BeCd5Te6 in P3m1 | PET-OMat-S (machine-learned potential) | shear modulus (Hill average) 13.28 GPa | Young's modulus (Hill average) 35.55 GPa | elastic constant C11 52.31 GPa | elastic constant C12 29.93 GPa | elastic constant C13 24.05 GPa | elastic constant C33 70.30 GPa
MoW5 in P4/mmm | DFT (PBEsol) | volume 16 Å³ per atom
CeAsSb in P4/nmm | DFT (PBEsol) (remark: doubtful) | density of states within about 0.2 eV of the Fermi level 0.808 states/eV per atom
BiS3Sc in P-1, P-1-type order, 75% pairs of dissimilar atoms | HSE06 hybrid DFT (remark: doubtful: it includes the strain energy of another functional's geometry) | energy relative to the P21/m order 53.78 meV/atom